First-principles data

PBEsol predicts that substitutional B on the Al site (B_Al) in AlSb (F4̄3m) (substituted fraction x = 1/27) has a substitution energy of 1.95 eV. HSE06 gives As₂MgNi₄ (P4₂/mnm) a calculated energy gap of 0.00 eV. HSE06+D3 predicts that O₄PtSn (C2/m) has a mean spacing of neighbouring layers of 4.314 Å. HSE06 predicts that the (100) AuBr₇Cs₂ surface (I4/mmm) (11.9 Å thin film) has a calculated minimum direct band gap of 2.077 eV. r2SCAN gives ordered ZnS₀.₈Se₀.₂ (I4̄) a hole conductivity effective mass (directional harmonic mean) of 0.379 m₀. r2SCAN predicts that the neutral Te vacancy (V_Te) (site 5 of 5) in BiLa₄Te₇ (P4̄m2) (24-atom supercell) has a DOS within ~0.4 eV of E_F of 0.296 states/eV per atom. r2SCAN predicts that the (010) surface of Tl2Cu2ZrS4 (C2/m) (7.4 Å film) has a VBM depth below vacuum of 5.17 eV. r2SCAN predicts that substitutional Pb on the Al site (Pb_Al) in Al₂CuRh (Fm3̄m) (substituted fraction x = 1/16) has a substitution energy of 3.00 eV. r2SCAN gives substitutional F on the O site (F_O) (site 2 of 6) in LaNbO₆Ti (C2) (substituted fraction x = 1/24) a calculated largest energy gap near the Fermi level of 3.155 eV and a calculated HOMO-LUMO energy gap ΔE_HL of 0.644 eV. r2SCAN+SOC gives substitutional Ge on the As site (Ge_As) (site 1 of 2) in ordered Ca₄As₂.₅P₀.₅ (I4̄) (substituted fraction x = 1/10) a DOS within ~0.4 eV of E_F of 0.459 states/eV per atom. r2SCAN+rVV10 gives BrCoSe (C2/m) a formation energy from the elements of -0.54 eV/atom. r2SCAN+SOC predicts that the (112̄0) CuLaRhZn surface (R3m) (8.5 Å thin film) (remark: doubtful: it includes the strain energy of another functional's geometry) has a specific surface energy of 1.20 J/m2. PET-OMat-S (machine-learned potential) gives Cu substituting for Pt (6-fold site) in Pt3Se4 (I41/amd) (1 in 12) a substitution energy of 0.69 eV. HSE06 gives the (112̄0) IrPtRh₂ surface (R3̄m) (12.2 Å thin film) (remark: doubtful: it includes the strain energy of another functional's geometry) a specific surface energy of 2.66 J/m2. PBEsol predicts that In₂MgRu (Cmcm) has a bulk elastic modulus of 88 GPa. HSE06 predicts that the (110) surface of ZnInSn (F-43m) (18.6 Å film) (remark: doubtful: it includes the strain energy of another functional's geometry) has a specific surface energy of 0.44 J/m2.